DFT results

* amorphous Al2O3 on amorphous InGaZnO4, Ga atom (bonded to 4 O at 1.83 to 1.89 Å; 2.6 Å from the defect's centre; 0.8 Å into the amorphous InGaZnO4 from the interface) at an O vacancy with added 2 H (charge +4; 1.8 Å into the amorphous InGaZnO4 from the interface) in a stack: HSE06 (remark: one small model of the interface; includes a wider rearrangement of the stack; atoms move off their sites; the passivant doesn't stay bonded at the defect; the defect has rebonded away from its first site) intrinsic-atomic-orbital (IAO) charge of Ga (ground state) 1.14 e
* amorphous SiO2 on amorphous InGaZnO4 (model 2), Ga atom (bonded to 4 O at 1.80 to 1.89 Å; 6.4 Å into the amorphous InGaZnO4 from the interface) in a stack: HSE06 (remark: one small model of the interface) intrinsic-atomic-orbital (IAO) charge of Ga (ground state) 1.02 e
* fully strained Al0.25Ga0.75N on (0001) GaN, Ga atom (bonded to 4 N at 1.95 to 1.96 Å; 1.6 Å into the Al0.25Ga0.75N from the interface at the Ga face (0001) of GaN) in a stack: HSE06 (remark: one small model of the interface; the alloy is an ordered stand-in) intrinsic-atomic-orbital (IAO) charge of Ga (ground state) 0.85 e
* Si3N4 on the polar faces of GaN, Ga atom (bonded to 3 N at 1.90 to 1.93 Å; 1.9 Å from the defect's centre; 0.8 Å into the GaN from the interface at the Ga face (0001) of GaN) at an N vacancy (charge +1; 1.4 Å into the GaN from the interface at the Ga face (0001) of GaN) in a stack: HSE06 (remark: one small model of the interface) intrinsic-atomic-orbital (IAO) charge of Ga (ground state) 0.66 e